DFT results

[DFT (LDA)] SnGe5 in P3m1, point defect In_Sn, 1 out of 4: electronic DOS in a window of about ±0.4 eV centered on the Fermi energy = 0.112 states/eV per atom
[DFT-PBEsol] Cs2PtBr6, (110) film, about 8 Å thick, with H for the outermost Br: conduction band minimum below the vacuum level = 2.97 eV
[rVV10] ordered Ta0.75Nb0.25S2 in P-3m1: elastic tensor component C33 = 52.11 GPa, elastic tensor component C44 = 13.85 GPa, highest Gamma-point phonon wavenumber of the calculated cell = 359.0 cm^-1, excess enthalpy over a mechanical mixture of P-3m1 TaS2 and P-3m1 NbS2 = -2.417 meV/atom, Voigt-Reuss-Hill Poisson ratio ν_VRH = 0.238
[PBE0@PBE] Ga2AlN2P in I-4m2: computed energy band gap = 1.48 eV